Calculated properties

Calculations on the reaction TiCl4 → TiCl3* + Cl* (dissociative adsorption) on clean Nb(110) (1.23 nm² supercell) with rev-vdW-DF2//r²SCAN+rVV10 (remark: not checked against measurements; a structure isn't fully relaxed; its electronic state is in doubt) yield a reaction energy (from the separated reactants to the product) of -3.73 eV. Calculations on cyclopentadienyl dissociation to cyclo[CCHCHCHCH] + H on RuAl(110) (Al/Ru-terminated, all species adsorbed) with RPBE//rev-vdW-DF2 (remark: not checked against measurements) yield a reaction energy (each species adsorbed separately) of -0.01 eV. Calculations on a Zn atom (bonded to 4 O; to 5 O without the defect; 2.87 Å from the defect) at an O vacancy with one H 2.9 Å away (charge -1; as H on metal; the missing O was bonded to 1 In and 3 Zn; the metals nearest to the vacant site are Zn at 1.5 Å, Zn at 1.6 Å, Zn at 1.9 Å, In at 2.7 Å and In at 2.9 Å) in amorphous indium zinc oxide with an atomic In:Zn ratio of 1:2 with LAK on r²SCAN geometries (remark: such values missed their lab check; a learned potential made the glass; metals trap two of the electrons, and in HSE06 such forms are almost never as stable as charge +1) yield a quadrupole coupling C_Q of ⁶⁷Zn of -18.8 MHz. Calculations on the boron-boron pair (B(Si)–B(C)) in 4H-silicon carbide (4H polytype, charge -1, Cs symmetry, local vibrational mode: the only one, mainly a stretch of C-B, in a phonon gap) with HSE06 at r²SCAN's lattice (remark: its lab check passed, but had no case like this) yield a harmonic wavenumber of 730 cm-1. With RPBE//r²SCAN+rVV10, we obtain for the reaction O-H* + SiH3(NiPr2) → O-SiH3* + HNiPr2 (first ligand exchange) on chlorinated α-Al2O3(0001), with 5.1 terminal Cl and 5.1 bridging OH per nm² (1.37 nm² supercell) (remark: not checked against measurements) an adsorption energy before reaction (negative if bound) of 0.29 eV, a reaction energy (from the separated reactants to the separated products) of 0.87 eV and a reaction energy (from the separated reactants to the separated products, at the best site found) of 0.82 eV. With TASK on r²SCAN geometries, we obtain for InAlP2(P-4m2):C_P 1.56%, 3.4×10²⁰ cm⁻³ (periodically doped ordered alloy, neutral impurities, r2SCAN cell parameters from before doping, excluding SOC) (remark: the same calculation in HSE06 missed its lab check) an optical effective mass along c (undoped host with as many holes in rigid bands) of 0.680 m_e and an optical effective mass perpendicular to c (undoped host with as many holes in rigid bands) of 0.540 m_e. With r²SCAN on HSE06 geometries, we obtain for the lanthanum-lanthanum pair (La(Zr)–La(Zr)) in HfZrO4 (HZO) [Pc] (polar orthorhombic phase, Hf and Zr in alternate (001) planes, charge -1, spin 1/2, about C1 symmetry, nucleus: O with 1 O at 2.06 Å, 1 Hf at 2.08 Å, 1 Zr at 2.12 Å and 1 La at 2.30 Å, with the most spin) (remark: this charge is never the stable one; in a test radical the isotropic part was over 25% off the all-electron value) an isotropic ¹⁷O hyperfine coupling a of -83.8 MHz and an axial ¹⁷O hyperfine coupling b (A∥ = a + 2b) of -80.9 MHz. With r²SCAN+rVV10//rev-vdW-DF2, we obtain for gaseous Pb2(hmds)2(OiPr)2 in the saturated vapor over solid Pb2(hmds)2(OiPr)2 (crystal of discrete molecules packed in P-1, 1 f.u. in the primitive cell) (remark: the same calculation in rev-vdW-DF2 missed its lab check on differences between like compounds; melting and decomposition are ignored) a mole fraction (at the temperature where the vapor pressure is 1 Torr) of 0.99. With rev-vdW-DF2 with HSE06 band edges, we obtain for Zr on Ba's site in rhombohedral BaTiO3 [R3m] (with the pure elements as reservoirs) (remark: not checked against measurements) a formation energy with Fermi level in mid gap of -0.65 eV and a most stable charge with Fermi level in mid gap of 2 e. Calculations on an O atom (bonded to 4 In; to 3 In without the defect; 3.51 Å from the defect) at an O vacancy (charge 0; the missing O was bonded to 3 In; nearest metals In at 1.5 Å, In at 2.3 Å, In at 2.8 Å, In at 3.8 Å and In at 3.9 Å) in a-In–Ga–Zn–O with cation ratio In:Ga:Zn = 4:1:1 with LAK on r²SCAN geometries (remark: such values missed their lab check; a learned potential made the glass; includes a lasting rearrangement of the glass) yield a quadrupole coupling C_Q of ¹⁷O of 2.88 MHz. With RPBE on rescaled rev-vdW-DF2 geometries, we obtain for F migration toward the interior of CoSi2 at its Co/Si-terminated (110) facet (F coverage 9.9 nm⁻² (8 per cell), least strongly bound atom, lowest-energy subsurface site at depth ≤ 2.15 Å → lowest-energy site at depth 2.15–4.3 Å, others stay on the surface) (remark: not checked against measurements; the shallow and deep sites lie at nearly one depth; the layer reconstructs the surface, and other reconstructions may be lower) an overall barrier (without zero-point energy) of 0.59 eV. Calculations on the bound F–vacancy pair, with the vacancy on the Mo site, in tetragonal MoSi2 (molybdenum disilicide) [I4/mmm] (F coordinated by 1 Si, vacancy formation energy included, F referenced to F2 gas and removed Mo to elemental Mo) with r²SCAN+rVV10 on rescaled r²SCAN geometries (remark: not checked against measurements; vacancy energies converge slowly with the cell's size in this crystal) yield a solution energy (without zero-point energy) of 2.04 eV and a solution energy (with zero-point energy from r2SCAN) of 2.07 eV. Calculations on Ca on Ga's site next to Zr on Ga's site in beta-Ga2O3 [C2/m] (in its lowest form at each charge) with DD-r²SCAN (remark: the supercell may bias an open shell's anisotropy; not checked against measurements) yield a lowest principal value of the elastic dipole (positive if it expands the crystal) (charge +1, Fermi level at the valence band top) of 23.4 eV, a middle principal value of the elastic dipole (positive if it expands the crystal) (charge +1, Fermi level at the valence band top) of 27.8 eV and a highest principal value of the elastic dipole (positive if it expands the crystal) (charge +1, Fermi level at the valence band top) of 31.2 eV. With r2SCAN meta-GGA, we obtain for AuSn [P63/mmc] (NiAs-type structure, in tension along [0001], other stresses relaxed) a Young's modulus (at small strain) of 112 GPa. With rev-vdW-DF2 on r²SCAN+rVV10 geometries, we obtain for the reaction Si-O + NH3 → Si-NH2 + H-O of one molecule with one Si-O bond in a-Zn2SiO4 (at one 1.63 Å bond chosen for a low-energy saddle point, where the Si under attack has 4 O neighbours and the leaving O has 1 Si and 2 Zn, its other bonds lying at 112° and 141° to this one) (remark: not checked against measurements; a learned potential made the glass; other bonds change too; the search is unsure in glasses with a metal; includes a lasting rearrangement of the glass) an energy of the molecule beside the bond before it reacts (relative to the free gas and the empty glass) of -0.46 eV. Calculations on Ta substituting for Cu at the (112)[1-10] symmetric tilt grain boundary in θ-CuAl2 (one solute atom per 0.83 nm²) with RPBE (remark: not checked against measurements; may depend strongly on the coverage; the fracture surfaces are metastable) yield a Rice-Wang change in the work of separation per solute atom (negative if embrittling) (solute left where the cleavage finds it) of 0.97 eV. Calculations on randomly placed Nb atoms on Sc sites in Al3Sc [Pm-3m] (12.0 per 100 lattice sites, or 48% of the Sc sites, atoms at rest, averaged over directions) with r²SCAN + Kubo-Greenwood on PBEsol geometries yield a residual resistivity of 48.4 μΩ cm and a residual resistivity per defect concentration of 4.0 μΩ cm per % of sites. Calculations on a 3-atom Bi cluster on bare GaN(10-10) (unreacted with the surface) with rev-vdW-DF2 (remark: the same calculation in r2SCAN+rVV10 missed its lab check) yield an energy of the heaped or upright form less the flat-lying form of 1.27 eV. With RPBE + transition-state theory with a kT/h prefactor, we obtain for AsGaIn≡As• near Al2O3 on As-terminated In0.5Ga0.5As(001) (1.3 Å into the In0.5Ga0.5As from interface 1, the upper As-terminated (001) face of In0.5Ga0.5As against Al2O3, total charge 0, reaction: among the atoms of As-H + HCl, a step that breaks As-H and As-H and forms H-H) (remark: one path at one site in one model; a more direct path may be much lower; not checked against measurements) a log10 of the zero-point-corrected forward rate per second (at 125 °C) of -7.5, a log10 of the zero-point-corrected forward rate per second (at 400 °C) of 1.1, a log10 of the zero-point-corrected reverse rate per second (at 125 °C) of -0.8 and a log10 of the zero-point-corrected reverse rate per second (at 400 °C) of 5.0. With LDA on r²SCAN+rVV10 geometries, we obtain for a freestanding (100)-oriented HfO2 thin film 6 cation layers thick, cut from the ferroelectric orthorhombic Pca2_1 phase (c-polar, 1×2 surface cell (51 Å²), clean faces, 1 La_Hf + 1 F_O, both at the outermost cation layer) (remark: not checked against measurements; the doped film is only metastable) a solution energy (taking up hexagonal La2O3 and HF and giving off monoclinic HfO2 and H2O) of -2.722 eV per La and a change on doping in the vacuum-level step (face near the dopants minus far face) of -0.98 eV. With rev-vdW-DF2, we obtain for the reaction Rh(acac)3* → Rh(CH3C(O)CHC(CH2)O)(acac)2* + H* on Rh(111) precovered with 3.2 C2H5 per nm² (1.57 nm² cell, acac: acetylacetonate) a C-H distance in the transition state (breaking bond) of 1.43 Å, a magnitude of the transition state's imaginary frequency (rigid slab) of 761 cm-1, a net Bader charge on the adsorbate in the transition state of -0.74 e and a zero-point correction to the forward barrier of -0.15 eV. With r²SCAN+rVV10//rev-vdW-DF2, we obtain for (CH3)2NNH2 adsorbed on Ru(0001) precovered with 1.9 chd per nm² (1.59 nm² cell, chd: 1,3-cyclohexadiene) (remark: the same calculation in rev-vdW-DF2 missed its lab check on clean surfaces; the clean surface's cell may differ in width) a change in adsorption energy from the clean surface (positive if weaker) of 0.69 eV. With HISS, we obtain for interstitial O near the interface of HfO2 on Si(001) (0.9 Å into the amorphous HfO2 from interface 2, the lower (001) face of Si against HfO2, bonded to 1 Hf + 1 Si at charge 0, bonded to 1 Hf + 1 Si at charge -2, Fermi level at the VBM of Si, against O2 molecules) (remark: one site in one model; not checked against measurements) a formation energy (charge -2) of 0.17 eV. Calculations on the Cl dopant at the O site of amorphous In-Ga-O with cation ratio In:Ga = 1:2 with r2SCAN meta-GGA (remark: a learned potential made the glass; not checked against measurements) yield a standard deviation over sites of the Fermi level, counted upwards from the conduction band minimum, at which the ion takes two electrons and parts into a neutral O vacancy and a distant ion (charge +1) of 0.38 eV.